2D NbOI₂ (monolayer, NbOI₂ prototype), εxx = εyy = +4%, non-polar configuration with a and b of the polar phase / DFT (r2SCAN) (remark: not checked against measurements) / energy relative to the polar form: 422.43 meV per 8-atom cell
NbOI₂-type monolayer of NbOClBr (Cl above, Br below), PE phase, fully optimized cell / DFT (PBEsol) (remark: not checked against measurements) / energy relative to the polar form: 12.70 meV per 8-atom cell